First-principles data

- V_O near the interface of an amorphous Al$_{2}$O$_{3}$ layer on bixbyite In$_{2}$O$_{3}$(001), 2.5 Å into the bixbyite In2O3 from interface 2, at a site bonded to 4 In: HSE06 (remark: one site in one model; shallow levels aren't counted) stable charge across the gap of bixbyite In2O3 2 e